Computed values

Task: estimate the RPBE result for Co segregated at the Σ3 (112)[11̄0] symmetric tilt grain boundary in fcc Ir (Γ = 1/0.72 atoms/nm²) (remark: the same calculation in r2SCAN missed its lab check).
Answer: solute segregation energy to the lowest-energy site from a substitutional site in bulk Ir (negative if bound) -0.10 eV

Q: What does r2SCAN give for Mn dopant at the coincident-lattice interphase boundary between Ir(111) and body-centred cubic Ta(110) (substitution at the Ir site under greatest compression, one solute per 0.77 nm², 6:5 surface-cell ratio, relative rotation 19.5°, Ta under 0.8% and -1.3% strain) (remark: not checked against measurements; an idealized interface, with no sites tried inside the Ta)?
A: The segregation energy relative to a substitutional site in bulk Ir (negative = favorable segregation) is -0.06 eV.

Q: What does r2SCAN give for O at the coincidence interface of Ir(111) with N-terminated TiN(111) (most stable interstitial site that displaces no host atom, one solute atom per 1.02 nm², matched at 16:13 surface cells, rotated by 13.9°, TiN strained by 0.8% and 0.8%) (remark: not checked against measurements; an idealized interface, with no sites tried inside the TiN)?
A: The segregation energy relative to a substitutional site in bulk Ir (negative = favorable segregation) is -2.24 eV.